At the SCAN+rVV10 level, K2YO6Br (space group Fm-3m) (remark: doubtful) shows a harmonic average of the effective mass of holes over crystal directions of 1.840 m_0.
According to DFT (r2SCAN), H2Na2S (space group C2/c) (remark: doubtful) has a harmonic average of the effective mass of holes over crystal directions of 2.785 m_0.
According to DFT (r2SCAN), Ag2Br4GaI4In (space group P1) has a harmonic average of the effective mass of holes over crystal directions of 1.479 m_0, a highest Γ-point phonon frequency of the simulation cell of 256.6 1/cm and a ΔH_mix relative to AgGaBr2I2 (P1) and AgInBr2I2 (P1) of 0.730 meV atom⁻¹.
At the optB88-vdW level, HNSr (space group I4mm) shows a harmonic average of the effective mass of holes over crystal directions of 0.836 m_0, a GH of 27.54 GPa, a Hill-averaged Young's modulus of 71.73 GPa, a C11 of 130.3 GPa and a C12 of 25.75 GPa.
According to LAK, SnZrPb2O7 (space group C2) has a harmonic average of the effective mass of holes over crystal directions of 2.224 m_0.
According to DFT (r2SCAN), BaSrSe2O8 (space group P-3m1) (remark: doubtful) has a harmonic average of the effective mass of holes over crystal directions of 3.064 m_0.
At the HISS level, Cd2HgZnTe4 (space group Pm) shows a harmonic average of the effective mass of holes over crystal directions of 0.254 m_0 and a ΔH_mix relative to Cd3ZnTe4 (Pm) and Hg3ZnTe4 (Pm) of 1.302 meV atom⁻¹.
According to mBEEF, CsKS (space group F-43m) has a harmonic average of the effective mass of holes over crystal directions of 2.837 m_0.
At the DFT (r2SCAN) level, BaSrMgP2 (space group Cmc21) shows a harmonic average of the effective mass of holes over crystal directions of 0.474 m_0.
According to DFT (LDA), K2NaO4Sb (space group I-4) (remark: doubtful) has a harmonic average of the effective mass of holes over crystal directions of 5.464 m_0.
At the r2SCAN+rVV10 level, AlO7Si2Y (space group C2) (remark: doubtful) shows a harmonic average of the effective mass of holes over crystal directions of 2.424 m_0.
At the DFT (r2SCAN) level, Ag2NaRbSe2 (space group P-3m1) shows a harmonic average of the effective mass of holes over crystal directions of 0.158 m_0.